{"compound": "the (21-32) twin boundary in WC-type TaN", "method": "RPBE", "remark": "not checked against measurements", "EGB [J m-2]": 2.879}
{"compound": "Σ99 (771)[1-10] symmetric tilt grain boundary in fcc Ir", "method": "DFT (r2SCAN)", "remark": "this method missed its lab check", "EGB [J m-2]": 1.354, "excess volume per area, ΔV/A [Å]": 0.25}
{"compound": "Σ55 (9-52)[11-2] symmetric tilt grain boundary in fcc Al", "method": "RPBE", "remark": "the same calculation in r2SCAN missed its lab check", "EGB [J m-2]": 0.480}
{"compound": "the asymmetric 27.8° grain boundary (2 -8 7)/(-10 4 1) (Σ13) in fluorite NiSi2", "method": "DFT (PBEsol)", "remark": "not checked against measurements", "EGB [J m-2]": 1.1}
{"compound": "Σ77 (8-23)[11-2] symmetric tilt grain boundary in CsCl-type RhAl", "method": "DFT (r2SCAN)", "remark": "not checked against measurements", "EGB [J m-2]": 1.677, "excess volume per area, ΔV/A [Å]": 0.47}
{"compound": "C11b WSi2 (321) twin boundary", "method": "DFT (PBEsol)", "remark": "not checked against measurements", "EGB [J m-2]": 1.541}
{"compound": "Σ3 [1-10] asymmetric tilt CSL boundary joining the (11-1) and (-1-15) planes in diamond-cubic silicon", "method": "DFT (PBEsol)", "remark": "not checked against measurements; a lower structure may exist", "EGB [J m-2]": 0.618}
{"compound": "the Σ83 (119)[1-10] symmetric tilt grain boundary in rock-salt TiC", "method": "DFT (PBEsol)", "remark": "not checked against measurements; a lower structure may exist", "EGB [J m-2]": 2.084}
{"compound": "Σ73 (11 -3 4)[11-2] symmetric tilt grain boundary in bcc Mo", "method": "RPBE", "remark": "the same calculation in r2SCAN missed its lab check", "EGB [J m-2]": 1.930}
{"compound": "the Σ3 (44-5)/(-2-27)[1-10] asymmetric tilt grain boundary in bcc W", "method": "DFT (PBEsol)", "remark": "the same calculation in r2SCAN missed its lab check", "EGB [J m-2]": 1.143}
{"compound": "Σ19 (532)[-111] symmetric tilt grain boundary in fcc Rh", "method": "DFT (r2SCAN)", "remark": "this method missed its lab check", "EGB [J m-2]": 1.379, "excess volume per area, ΔV/A [Å]": 0.26}
{"compound": "asymmetric 22.6° grain boundary (13 -11 3)/(7 13 -9) (Σ13) in L12 Al3Sc", "method": "DFT (PBEsol)", "remark": "not checked against measurements", "EGB [J m-2]": 1.01}
{"compound": "twin boundary on the (43-71) plane of hcp Ru", "method": "DFT (r2SCAN)", "remark": "this method missed its lab check", "EGB [J m-2]": 1.823, "excess volume per area, ΔV/A [Å]": 0.23}
{"compound": "(102) symmetric tilt boundary with tilt axis [010] in C11b MoSi2", "method": "DFT (r2SCAN)", "remark": "not checked against measurements; a lower structure may exist", "EGB [J m-2]": 2.026, "excess volume per area, ΔV/A [Å]": 0.41}
{"compound": "the Σ5 (430)/(100)[001] asymmetric tilt grain boundary in bcc Nb", "method": "DFT (r2SCAN)", "remark": "this method missed its lab check; may depend on the cell's size", "EGB [J m-2]": 1.269, "excess volume per area, ΔV/A [Å]": 0.20}
{"compound": "the Σ9 (111)/(-1-15)[1-10] asymmetric tilt grain boundary in rock-salt TaC", "method": "DFT (PBEsol)", "remark": "not checked against measurements", "EGB [J m-2]": 2.082}
{"compound": "the Σ25 (430)[001] symmetric tilt grain boundary in CsCl-type IrAl", "method": "DFT (r2SCAN)", "remark": "not checked against measurements; a lower structure may exist; may depend on the cell's size", "EGB [J m-2]": 1.392, "GB excess volume per unit area [Å]": 0.39}
{"compound": "Σ11 (332)[1-10] symmetric tilt grain boundary in rock-salt MgO", "method": "DFT (PBEsol)", "remark": "not checked against measurements", "EGB [J m-2]": 2.158}
{"compound": "(10-11)[1-210] STGB in hcp Re", "method": "DFT (r2SCAN)", "remark": "this method missed its lab check", "EGB [J m-2]": 0.353, "excess volume per area, ΔV/A [Å]": 0.03}
{"compound": "Σ = 19 (532) symmetrical tilt boundary about the [-111] axis in b.c.c. Fe", "method": "DFT (PBEsol)", "remark": "the same calculation in r2SCAN missed its lab check; may depend on the cell's size", "EGB [J m-2]": 1.557}
{"compound": "the Σ51 (1 1 10)[1-10] symmetric tilt grain boundary in bcc Ta", "method": "DFT (PBEsol)", "remark": "the same calculation in r2SCAN missed its lab check", "EGB [J m-2]": 1.131}
{"compound": "the Σ9 (111)/(-1-15)[1-10] asymmetric tilt grain boundary in CsCl-type NiAl", "method": "DFT (r2SCAN)", "remark": "not checked against measurements", "EGB [J m-2]": 1.088, "excess volume per area, ΔV/A [Å]": 0.34}
{"compound": "Σ9 (552)/(-1-12) asymmetrical [1-10] tilt grain boundary in fcc copper", "method": "DFT (r2SCAN)", "remark": "this method missed its lab check; may depend on the cell's size", "EGB [J m-2]": 0.834, "excess volume per area, ΔV/A [Å]": 0.17}
{"compound": "the Σ29 (423)[11-2] symmetric tilt grain boundary in fcc Ag", "method": "DFT (PBEsol)", "remark": "the same calculation in r2SCAN missed its lab check", "EGB [J m-2]": 0.649}